Computed values

r2SCAN+rVV10 gives a surface Ga atom (bonded to 3 N, and to C of the adsorbate; 0.1 Å above the adsorbate-free surface's top heavy atom; one of 2 alike) beside intact adsorbed hexafluorobutadiene on clean GaN(101̄0) surface (coverage 1.01 per nm²) a shortest bond length Ga-N of 1.92 Å, a longest bond length Ga-N of 2.08 Å and a bond length Ga-C (to the adsorbate) of 2.07 Å.